Computed values

We ran r2SCAN+rVV10 on C$_{18}$H$_{26}$CuN$_{4}$O$_{4}$ (#2) and found that its gap slope with pressure is 3.4 meV/GPa, its theoretical gap slope with log volume is -0.04 eV, its theoretical least direct gap slope with log volume is 0.54 eV and its hydrostatic bulk modulus is 12.4 GPa. When Y5Ag2In4 (Pbam) is calculated with DFT-r2SCAN, the states at the Fermi level per eV per atom of its element (Y 4d) is 0.92, the states at the Fermi level per eV per atom of its element (Ag 4d) is 0.066, the states at the Fermi level per eV per atom of its element (In 5s) is 0.028 and the states at the Fermi level per eV per atom of its element (In 5p) is 0.32. When SrIn$_{3}$ (#59) is calculated with DFT-r2SCAN, the width of hyperbolic range is 0.38 eV and the mean interband ε2 from 800 to 2500 nm is 39. We ran DFT-r2SCAN on Ca$_{6}$Pd$_{5}$Sn (#71) and found that its colour CIELAB (L*) is 85, its colour CIELAB (a*) is -2, its colour CIELAB (b*) is 16 and its colour CIELAB (C*) is 16.